## Y atom occupying an W site in amorphous W50Si20N30, avg. over sites
PBEsol on r²SCAN geometries results
remark: not checked against measurements; a learned potential made the glass; the glass settled further at some sites; some hops differ from the host atom's; sites were chosen for an easy hop of the host's atom
binding energy to a neighboring W vacancy (positive = attractive): 1.39 eV

## Sn on W's site in amorphous W2C, mean over sites
RPBE on r²SCAN geometries results
remark: not checked against measurements; a learned potential made the glass; only 1 site gave a value; sites were chosen for an easy hop of the host's atom
binding energy to a neighboring W vacancy (positive = attractive): -0.50 eV

## In atom occupying an W site in amorphous W39Si23N38, avg. over sites
DFT-r2SCAN results
remark: not checked against measurements; a learned potential made the glass; some hops differ from the host atom's; sites were chosen for an easy hop of the host's atom
binding energy to a neighboring W vacancy (positive = attractive): 0.81 eV

## Be atom occupying an W site in amorphous WSi2, avg. over sites
PBEsol on r²SCAN geometries results
remark: not checked against measurements; a learned potential made the glass; some hops differ from the host atom's; only 2 sites gave a value; sites were chosen for an easy hop of the host's atom
binding energy to a neighboring W vacancy (positive = attractive): 0.01 eV
relative activation energy for vacancy hopping vs W (barrier difference less binding): -1.15 eV